Computed values

With r2SCAN+rVV10, we obtain for NaLiCd2Al2F12 (P312) a shear modulus of elasticity of 34 GPa and a modulus of elasticity of 91 GPa. Calculations on Cu2GaAlTe4 (copper gallium aluminum telluride) (#82) with r2SCAN+rVV10 yield a shear modulus of elasticity of 28 GPa and a modulus of elasticity of 72 GPa.